First-principles data

A Si–Mg defect pair (Si_Al–Mg_Al) in θ-Al₂O₃ (charge -1, spin 1/2, on the Al site with 4 O at a mean 1.77 Å and the Al site with 6 O at a mean 1.93 Å, about C1 symmetry, nucleus: Mg with 6 O at 2.00 to 2.13 Å, part of the defect, 3.36 Å from the atom with the most spin) was studied in r2SCAN on HSE06 geometries (remark: this charge is never the stable one; the isotropic part lacks core polarization), where its ²⁵Mg Fermi contact term a_iso equals -0.11 MHz and its axial component b of the ²⁵Mg hyperfine tensor (A_∥ = A_iso + 2b) equals -0.05 MHz.

A Mg–C defect pair (Mg_B–C_B) in h-BN (at the measured lattice, charge +1, spin 1/2, about C1 symmetry, nucleus: Mg with 4 N at 1.94 to 2.14 Å, part of the defect, 1.97 Å from the atom with the most spin) was studied in DFT-HSE06 (remark: the isotropic part lacks core polarization), where its ²⁵Mg Fermi contact term a_iso equals 8.54 MHz and its axial component b of the ²⁵Mg hyperfine tensor (A_∥ = A_iso + 2b) equals -0.76 MHz.

Ag substituting for Mg in rock-salt MgO (charge +2, spin 1/2, about D4h symmetry, nucleus: Mg with 6 O at 2.04 to 2.11 Å, 4.28 Å from the atom with the most spin, mean of 2 alike) was studied in DFT-HSE06 (remark: the isotropic part lacks core polarization), where its ²⁵Mg Fermi contact term a_iso equals -1.01 MHz and its axial component b of the ²⁵Mg hyperfine tensor (A_∥ = A_iso + 2b) equals -0.57 MHz.

Within PBEsol on HSE06 geometries, a S–Mg defect pair (S_O–Mg_Hf) in monoclinic HfO₂ (space group P2₁/c) (charge -1, spin 1/2, on the O site with 3 Hf at a mean 2.08 Å, about C1 symmetry, nucleus: Mg with 4 O at 1.95 to 2.21 Å and 1 S at 2.36 Å, part of the defect, 2.36 Å from the atom with the most spin) (remark: this charge is never the stable one; the isotropic part lacks core polarization) is found to have a ²⁵Mg Fermi contact term a_iso of -1.12 MHz and an axial component b of the ²⁵Mg hyperfine tensor (A_∥ = A_iso + 2b) of -0.40 MHz.

A Mg–Mg defect pair (Mg_Al–Mg_Al) in wurtzite AlN (space group P6₃mc) (charge +1, spin 3/2, about C1 symmetry, nucleus: Mg with 4 N at 1.97 to 2.12 Å, part of the defect, 2.09 Å from the atom with the most spin) was studied in DFT-HSE06 (remark: the isotropic part lacks core polarization), where its ²⁵Mg Fermi contact term a_iso equals 6.38 MHz and its axial component b of the ²⁵Mg hyperfine tensor (A_∥ = A_iso + 2b) equals 0.79 MHz.